First-principles data

| Formula | Symmetry | Case | Functional | Remark | Result |
|---|---|---|---|---|---|
| CoSi2 | Fm-3m | free-standing 3.07 nm thick (111) film, 30 atomic layers, both faces Si-terminated and cut 0.77 Å above the next Co layer, with 8.2 H atoms/nm² adsorbed in an ordered layer on the top face | PBEsol on rescaled r²SCAN geometries | not checked against measurements | E_ads per H atom (vs. ½ H2, negative = exothermic, ZPE excluded) -0.45 eV |
| the reaction cyclo[CH(O)CHCHCHCH]* → cyclo[CCH(O)CHCHCH]* + H* on Rh(211) | - | - | RPBE//rev-vdW-DF2 | - | energy barrier for the surface reaction from the adsorbed initial state 1.26 eV |
| post-reaction complex for the gas-phase ligand metathesis TiBr4 + AlCl3 → TiBr3Cl + AlBrCl2 | - | singlet state | PBE0-D3(BJ)//ωB97X-D3(BJ) | not checked against measurements | H(298 K) − ΣH(free reactants, 298 K) -57.7 kJ/mol |
| cubic Mo3Si | Pm-3n | molybdenum self-interstitial, with one Si atom displaced off-site | r²SCAN + defect scattering theory | not checked against measurements; less reliable, as a host atom has left its site | residual resistivity per atomic percent in the dilute limit 48.8 μΩ cm per at.% |
| oxygen vacancy (V_O) close to the interface of ZnO(11-20) with amorphous Al2O3 | - | 0.5 Å into the amorphous Al2O3 from interface 1, total charge +2, reaction: H in the O vacancy + H on a nearby anion → the vacancy + H2 | r²SCAN | one path at one site in one model; the products have a lower arrangement; not checked against measurements | energy of the transition state relative to the final state 0.29 eV; energy of reaction (final minus initial state) 0.45 eV |
| MgF2(110) surface | - | ligand transfer F* + SiCl2(CH3)2 → Cl* + SiFCl(CH3)2, which hands Cl to a top Mg atom (originally bonded to 5 F), surface area of 1.58 nm² per cell | ωB97M-V//r²SCAN+rVV10 | r2SCAN+rVV10 missed its lab check on barriers | activation energy Ea, referenced to the adsorbed state 0.89 eV; saddle-point energy relative to the separated reactants -0.15 eV; Ea,rev (from the adsorbed products) 0.82 eV |
| a 3-atom Rh cluster on bare α-MoO3(010) | - | unreacted with the surface | r²SCAN+rVV10 | this method missed its lab check; may include a change of the surface itself; an atom lies within the surface | energy of the heaped or upright form less the flat-lying form 0.22 eV |
| 3C-SiC | F-43m | Au on Si's site, neutral, 3 unpaired electrons | GGA-PBEsol | from a small supercell, whose images affect the defect strongly | isotropic on-site force constant of Au 13.2 eV/Å² |
| MoN/o-Hf0.5Zr0.5O2/MoN stack in short circuit ((001)-oriented Pca2_1 film, N-terminated (0001) electrodes) | - | tFE = 8 cation layers, ordered alloy, MoN (NiAs type) strained to match the FE, single domain, abrupt electrode/FE interfaces, P = 0 for cubic fluorite | r²SCAN+rVV10 | not checked against measurements; the electrode is strained by up to 8.1%; an electrode reconstructed | ratio of the out-of-plane polarization in the middle of the film to that of the bulk 108 % |
| surface reaction RuO3_ads → RuO2_ads + O_ads on Ru(0001) with 15.7 × 10¹⁴ cm⁻² of preadsorbed Si | - | in-plane cell area 1.02 nm² | RPBE//rev-vdW-DF2 | the surface itself rearranges; an adsorbed state may be short-lived; the barrier may be far too high, as the path may not begin at the reactant's lowest pose; the layer is metastable; only an estimate, as no saddle converged | energy barrier for the surface reaction from the adsorbed initial state 0.14 eV |
| monoclinic InGaZnO4 | P2/m | interstitial fluorine atom, Ga and Zn ordered in rows, charge -1, atom: Zn with 5 O at 1.99 to 2.30 Å and 1 F at 2.02 Å, 2.0 Å from the defect | PBEsol ΔSCF on r²SCAN geometries | such values missed their lab check, which had only other elements | Zn 2p core-level shift relative to the perfect crystal -0.48 eV |
| amorphous InGaO_x (In/Ga = 1/1) | - | O atom (bonded to 1 In and 2 Ga at 1.78 to 2.05 Å), undefected host, quenched structure no. 1 | HSE06 on r²SCAN geometries | such values missed their lab check; a learned potential made the glass | ¹⁷O quadrupolar coupling constant C_Q -4.37 MHz |
| cubic Al | Fm-3m | hop of a single Ir impurity into an adjacent Al vacancy, d = 2.83 Å, Δ(x, y, z) = (0, 0.5, 0.5) in fractional coordinates | LAK + a wind-force scattering model | the same calculation in r2SCAN missed its lab check | wind effective charge–resistivity product K for current along the hop direction (negative if the atom is pushed with the electrons) -655 micro-ohm cm |
| bare (110) face of RuAl | - | Pt atom (in C8H12Pt; bonded to 3 C, and to Al and 2 Ru of the surface) of reacted Pt(MeCp)Me3 (split into C8H12Pt (on Al and Ru), CH3 (on Al and Ru) and H (on Ru)), adsorption density 1.00 nm⁻² | PBEsol ΔSCF on r²SCAN+rVV10 geometries | not checked against measurements; other products may be lower; less sure for a transition metal in a compound | core-level Pt 4f7/2 binding-energy shift (relative to Pt bonded to 8 C in gaseous Pt(MeCp)Me3, after adding the adsorbate-free surface's work function) -1.95 eV |
| Ga–O bond cleavage in the gallium silicate cluster model Ga(OH)2(H2O)–OSi(OH)3 by HF with H3O⁺ in aqueous solution | - | route starting with metal binding of the new group, in 1 M pre-associated etchant with 3 extra explicit solvent waters | r²SCAN-D4/SMD//B3LYP-D4 | this method missed its lab check; includes the metal's uptake of water; the metal may hold too few waters; forms with a further bridge, which can be much lower, were left out | G_rel of the product complex (25 °C, reference: infinitely separated reactants) -35.0 kJ/mol |
| the reaction SiF2* → SiF* + F* on Si-terminated PtSi(011) (axes b < a < c) | - | - | RPBE//rev-vdW-DF2 | - | energy barrier for the surface reaction from the adsorbed initial state 0.85 eV; apparent activation barrier, referenced to the gas-phase reactant -0.60 eV |